Calculated properties

Crystal; Symmetry; Theory; ΔEf [eV/atom]
Ti3TaIn2; #123; GGA-PBEsol; -0.18